{"formula": "SnInCu", "sg": "P4mm", "case": "external pressure of 4 GPa", "xc": "GGA-PBEsol", "mean atomic volume [Å^3/atom]": 19.2}
{"formula": "BiYTl2S4", "sg": "P2/m", "case": "P2/m configuration, 46% heteroatomic pairs", "xc": "PET-OMAD-S (machine-learned potential)", "mean atomic volume [Å^3/atom]": 25.6}
{"formula": "Pb2SbTe2Se", "sg": "Pm", "xc": "rVV10", "N(E) within ~0.4 eV of EF [states/eV per atom]": 0.350}
{"formula": "Ti2RuNi2Si5", "sg": "I4mm", "case": "I4mm order with 56% unlike pairs", "xc": "GGA-PBEsol", "mean atomic volume [Å^3/atom]": 12.6}
{"formula": "AgSc2CSn", "sg": "P4/mmm", "case": "same cell size and shape as MgSc2CSn", "xc": "GGA-PBEsol", "elastic constant C33 [GPa]": 184.2, "elastic constant C44 [GPa]": 49.07, "Poisson's ratio (Hill)": 0.259, "longitudinal acoustic velocity (polycrystalline average) [km/s]": 5.364, "S-wave velocity of the polycrystalline material [km/s]": 3.058, "θD from elastic constants [K]": 388.2}
{"formula": "HgMg4S5", "sg": "I-4", "xc": "r²SCAN", "mean atomic volume [Å^3/atom]": 23.2}
{"formula": "AgTa", "sg": "P4/nmm", "xc": "HSE", "remark": "doubtful: it includes the strain energy of another functional's geometry", "formation energy [eV atom⁻¹]": 0.32}
{"formula": "Cs2LiVI6", "sg": "P-3m1", "case": "+1% uniaxial strain along [0001]", "xc": "SevenNet-0 (machine-learned potential)", "mean atomic volume [Å^3/atom]": 41.9}
{"formula": "zinc blende CdSe", "sg": "F-43m", "case": "+0.8% isotropic strain within the (110) plane", "measured": "unstrained CdSe (sphalerite, F-43m): band gap 1.7 eV (300 K, direct)", "xc": "GW (G0W0 from HSE06)", "calculated Eg^dir [eV]": 1.771}
{"formula": "MoCrNb2Ta8", "sg": "I4/mmm", "xc": "r²SCAN", "theoretical density [g/cc]": 14.25, "average nearest-neighbor distance ⟨dNN⟩ [Å]": 2.788, "cell parameter a [Å]": 4.588, "unit-cell edge length c [Å]": 19.73, "mean distance d_avg of the 8 nearest atoms from the Cr site [Å]": 2.753}
{"formula": "V2Si", "sg": "I4/mmm", "xc": "rSCAN", "mean atomic volume [Å^3/atom]": 12.9}
{"formula": "AsSbSTe2", "sg": "Imm2", "xc": "SevenNet-l3i5 (machine-learned potential)", "remark": "without LO-TO splitting", "highest Γ-point phonon frequency [cm^-1]": 215}